* CaPdAuAg (space group I-4m2), cobalt on the gold site, substituted fraction x = 1/8: r²SCAN N(E) within ~0.4 eV of E_F 0.282 states/eV per atom, electron spin polarization in an energy window around E_F -4.88 %, net μ_spin per cell 1.883 μ_B, largest local magnetic moment (spin contribution) 2.026 μ_B
* Bi2Si3O9 (space group P63/m), lutetium on the bismuth site, substituted fraction x = 1/4: mBEEF (remark: doubtful: it includes the strain energy of another functional's geometry) substitution energy -5.80 eV
* Y4Ge2N (space group I4/mmm), arsenic on the germanium site, substituted fraction x = 1/10: GGA-PBEsol N(E) within ~0.4 eV of E_F 0.617 states/eV per atom
* Zr4NbAu3 (space group P4/mmm), In substituting for Au (8-fold site), 1 in 12: r²SCAN lattice parameter a 3.320 Å, average of the 8 shortest interatomic distances from the doping site 3.041 Å, change in average atomic volume 0.750 %